Simulation summary

Task: estimate the r2SCAN+rVV10 result for PH3 on am-Al2O3 with a surface OH concentration of 7.2×10¹⁴ cm⁻² (molecularly adsorbed at 0.90 per nm²) (remark: one small patch, and a learned potential made the glass; the surface is metastable, as it has a lower form).
Answer: min. d(P–Al), adsorbate P to surface Al 2.64 Å and largest P-H bond length change upon adsorption -0.008 Å

Q: What does rev-vdW-DF2 give for H2 on Al-terminated γ-TiAl(110)?
A: The adsorption-induced change in zero-point energy is 0.03 eV, the Bader charge on the adsorbate (net) is -0.02 e, the adsorbate-induced work function change, one adsorbate per 1.37 nm² is 0.00 eV and the wavenumber of the stiffest harmonic adsorbate mode is 4265 cm-1.

Task: estimate the PBE0-D3(BJ)//ωB97X-D3(BJ) result for gaseous CoF(CO)2 (name: dicarbonylfluorocobalt) (remark: not checked against measurements).
Answer: vertical ionization energy 9.16 eV, first adiabatic ionization energy 8.52 eV, adiabatic electron affinity EA_ad 1.63 eV and E(neutral) − E(anion) at the anion's equilibrium geometry 1.89 eV

Task: estimate the r2SCAN+rVV10 result for the reaction Al-O + H2O → Al-OH + H-O of one molecule with one Al-O bond in vitreous Al2SiO5 (for cleavage of one 1.7 Å bond chosen for its low transition- and final-state energies, with attack on Al bound to 4 O and the leaving O bridging 2 Al at 126°) (remark: not checked against measurements; a learned potential made the glass; other bonds change too; the search is unsure in glasses with a metal).
Answer: pre-reaction complex (PRC) formation energy from the free gas molecule and the empty glass host -1.25 eV

Task: estimate the HSE06 result for B on Si's site next to C on O's site in alpha-quartz SiO2 (P3221) (charge -1, spin 1, about C1 symmetry, nucleus: O with 2 Si at 1.60 to 1.64 Å, 2.84 Å from the atom with the most spin).
Answer: Np↑ − Np↓ in the atom's PAW sphere 0.021 electrons

Task: estimate the r2SCAN+rVV10 result for an MFM capacitor at V = 0 (film: Pca21 Hf0.5Zr0.5O2 (001), both electrodes: Mo (110)) (thickness 8 cation layers, ordered alloy, bcc-Mo strained to the film's in-plane lattice, single domain, abrupt interfaces, cubic fluorite as the polarization reference, top interface enriched by 1/2 N per outermost cation, polarization pointing up) (remark: not checked against measurements).
Answer: out-of-plane polarization at the film center normalized to the bulk value 101 %

Task: estimate the RPBE//rev-vdW-DF2 result for the TiSi(210) surface reaction SiBr3I* → SiBr3* + I* (Si-terminated slab, cell edges b < c < a) (remark: not checked against measurements).
Answer: reaction energy E_rxn, non-interacting separate adsorbates -1.36 eV

Task: estimate the ωB97M-V/SMD//B3LYP-D4 with no outer waters result for the aqueous conversion of [Ce(H2PO4)(H2O)8]³⁺ (tricapped trigonal prismatic, singlet, ligand bound by 1 phosphoryl O, protonated at phosphoryl O ×2) to [Ce(H3PO4)(OH)(H2O)6]³⁺ (square antiprismatic, singlet, ligand bound by 1 phosphoryl O, protonated at phosphoryl O ×3) (balanced by liquid water; ligand, in any protonation state: phosphate) (remark: not checked against measurements).
Answer: standard Gibbs energy change (ΔG°, 25 °C) -2.8 kJ/mol

Q: What does PBEsol ΔSCF on r2SCAN+rVV10 geometries give for an F atom (in F5Mo; bonded to Mo) of the adsorbed product of the step MoF6 → MoF5* + F* on clean (111) surface of rhodium (adsorption density 1.01 nm⁻²) (remark: its lab check passed, but had no case like this; the product may have lower forms)?
A: The F 1s binding energy (referenced to the Fermi level, calibrated to one measured line) is 683.97 eV.

Task: estimate the PBE0-D3(BJ)/SMD//B3LYP-D4 result for the rupture of the Si–N linkage of Si(NH2)F2–NH2 (a molecular model of silicon nitride) by HF and H3O⁺ acting together in water (associative reaction path, 1 M etchant as a preformed complex, 3 added explicit waters) (remark: this method missed its lab check; in ωB97M-V/SMD it lies below a neighboring minimum, so is no barrier from that side).
Answer: relative Gibbs energy of TS1 (Si-F bond forming and H transfer, 25 °C, separated reactants taken as zero) 16.4 kJ/mol, G_rel of the 2nd TS (H transfer, 25 °C, reference: reactants at infinite separation) -63.4 kJ/mol and G_rel of the 4th TS (H transfer, 25 °C, zero at separated reactants) -120.3 kJ/mol

Q: What does scalar-relativistic r2SCAN give for an isolated pair of neutral Si and W atoms (lowest electronic state found, spin-unrestricted)?
A: The ⟨S²⟩ at 1.2 Å is 2.01, the ⟨S²⟩ at 1.3 Å is 6.02, the ⟨S²⟩ at 1.4 Å is 6.02, the ⟨S²⟩ at 1.5 Å is 6.03, the ⟨S²⟩ at 1.6 Å is 6.04 and the ⟨S²⟩ at 1.8 Å is 6.07.

Task: estimate the PBE0-D3(BJ) result for the gas-phase reaction InH2Et → InHEt + H.
Answer: In-H bond length to the leaving ligand in the reactant 1.735 Å, total bond order to the leaving ligand (Wiberg-Mayer analysis) 0.92, relaxed force constant of the breaking bond 180 N/m, net Bader charge on the leaving group in the reactant -0.38 e and non-ZPE-corrected dissociation energy to fragments in their unrelaxed geometries 299 kJ/mol

Task: estimate the transition-state theory on optB88-vdW//r2SCAN+rVV10 (no better than guessing on published processes) result for the initial uptake of bis(ethylcyclopentadienyl)ruthenium after the inhibitor butanal (100 Pa; a layer with a one-molecule gap in each cell wherever it stays) on bare W(110) versus methylated amorphous SiO2 (a model of SiOCH), with 2.8 Si-CH3 and 1.4 OH per nm² (precursor at 10 Pa) (remark: r2SCAN+rVV10 missed its lab check on sticking probabilities; first steps on ideal surfaces, not a film's selectivity; one patch of a glass that a learned potential made; the limits are for a further step that takes 1 s or no time; the slab may have a lower form; this approach missed its lab check on selectivity; uptake on SiOCH may be too high; uptake on W(110) may be too high).
Answer: lower bound on log10(r_uptake on W(110) / r_uptake on SiOCH) at 150 °C 14.0 and upper limit of the common logarithm of the uptake rate on W(110) divided by that on SiOCH, 150 °C 17.7

Task: estimate the r2SCAN-D4/SMD//B3LYP-D4 with no outer waters result for the aqueous half-reaction [SnCl3(OH)3]²⁻ + 2 H⁺ + 2 e⁻ ⇌ [SnCl3(OH)]²⁻ + 2 H2O (remark: the same calculation in ωB97M-V/SMD missed its lab check; the method's mean absolute error on like measurements is 0.26 V).
Answer: E⁰ vs. standard hydrogen electrode 0.15 V

Task: estimate the LDA result for the flat-layered hexagonal phase of GaN, with out-of-plane buckling not allowed (in-plane lattice fixed to that of wurtzite (0001) at +2% biaxial strain) (remark: not checked against measurements).
Answer: unit-cell edge length a 3.216 Å and c-axis length 4.828 Å

Task: estimate the r2SCAN+rVV10//rev-vdW-DF2 result for Ru(0001)-adsorbed Ru(CH2C(CH)CH2)(C6H6) (remark: the same calculation in rev-vdW-DF2 missed its lab check).
Answer: formation energy E_f with respect to solid ruthenium and gaseous CH4 and H2 9.52 eV

Task: estimate the ωB97M-V//PBE0-D3(BJ) result for the gas-phase reaction SnMe4 + H2O → SnMe3(OH) + CH4 (remark: not checked against measurements).
Answer: ΔrH(298 K) -51.6 kJ/mol, Gibbs energy change on reaction at 298 K and 1 bar -56 kJ/mol, Gibbs energy change on reaction at 500 K and 1 bar -58 kJ/mol and Gibbs energy change on reaction at 700 K and 1 bar -61 kJ/mol

Task: estimate the rev-vdW-DF2 result for the elementary step *SiH3OC(CH3)(CHC(CH3)(O)) → *acac + *SiH3 over NiSi2(111) (Si-terminated) (acac: acetylacetonate) (remark: not checked against measurements; a lower, chelated state may have been missed).
Answer: reaction energy E_rxn, non-interacting separate adsorbates -0.01 eV

Q: What does r2SCAN give for the C vacancy paired with a B dopant on a C site (V_{C}–B_{C}) in 3C-CSi (ground-state configuration along the migration path) (remark: not checked against measurements)?
A: The relaxation volume for q = +1, EF at the VBM is 4.4 Å³ and the relaxation volume of the defect with charge +1, electron chemical potential at the CBM is 3.9 Å³.

Q: What does r2SCAN + T-matrix and Boltzmann transport give for a Fe dopant on a Si site (Fe_{Si}) in β-N4Si3 (P63/m) (1 × 10^20 defects per cm^3, each with charge -2 and 4 unpaired electrons, no scattering by free carriers, mean over crystal directions) (remark: this method missed its lab check on dopants that give free carriers; the defect's scattering is probably a little low; leaves out scattering by the defect's spin or reorientation; may not be converged in the phonon mesh; this method makes the pure crystal's conductivity far too high)?
A: The 300 K lattice thermal conductivity with phonon MFPs boundary-limited to 20 nm is 16.0 W/mK, the 300 K lattice thermal conductivity with phonon MFPs boundary-limited to 100 nm is 27.1 W/mK and the 300 K lattice thermal conductivity with phonon MFPs boundary-limited to 1000 nm is 41.0 W/mK.

Task: estimate the HSE06 (partly with r2SCAN force constants) + T-matrix and Boltzmann transport result for indium-site erbium in bixbyite diindium trioxide (No. 206) (In position of site symmetry C2, charge state 0, defect density 1E20/cm³) (remark: the same calculation in r2SCAN missed its lab check).
Answer: average phonon-defect scattering rate at 0.5 THz due to force-constant changes only 0.0022 ns⁻¹, average phonon-defect scattering rate at 1 THz due to force-constant changes only 0.032 ns⁻¹, average phonon-defect scattering rate at 1.5 THz due to force-constant changes only 0.16 ns⁻¹, average phonon-defect scattering rate at 2 THz due to force-constant changes only 0.54 ns⁻¹, average phonon-defect scattering rate at 3 THz due to force-constant changes only 3.6 ns⁻¹ and average phonon-defect scattering rate at 4 THz due to force-constant changes only 4.5 ns⁻¹

Q: What does rev-vdW-DF2//r2SCAN+rVV10 give for the reaction O-H* + Ru(dmbd)(CO)3 → O-Ru(CO)3(dmbd·H)* (Ru(dmbd)(CO)3 = tricarbonyl(2,3-dimethylbutadiene)ruthenium) on amorphous HfO2 with 6.7 OH/nm² (A = 1.19 nm² per cell) (remark: r2SCAN+rVV10 missed its lab check on barriers; a lower path may exist; one patch of a glass that a learned potential made)?
A: The ETS − EIS, with the adsorbed state as initial state (IS) is 1.84 eV and the saddle-point energy relative to the isolated reactants is 0.98 eV.

Task: estimate the scalar-relativistic ωB97M-V result for an isolated pair of neutral Li atoms (lowest electronic state found, relative to the separate atoms) (remark: not checked against measurements).
Answer: interaction energy at a separation of 0.25 Å 202.2 eV, interaction energy at a separation of 0.3 Å 146.8 eV, interaction energy at a separation of 0.35 Å 109.0 eV, interaction energy at a separation of 0.4 Å 81.99 eV, interaction energy at a separation of 0.45 Å 62.27 eV and interaction energy at a separation of 0.5 Å 47.72 eV

Task: estimate the HSE06 result for an Al atom (bonded to 4 O at 1.81 to 2.23 Å; 1.6 Å from the defect's centre; 3.7 Å into the amorphous Al2O3 from the interface) at an O vacancy (charge 0; 5.2 Å into the amorphous Al2O3 from the interface) in a stack of amorphous Al2O3 film on amorphous InGa3Zn2O8 (remark: one small model of the interface).
Answer: Al IAO charge (ground state) 0.82 e